With ωB97M-V//ωB97X-D3(BJ), we obtain for the gas-phase dissociation Pd(acac)⁻ → Pd⁻ + acac (acac: acetylacetonato) (remark: not checked against measurements) a ΔE_diss(0 K) of 3.01 eV.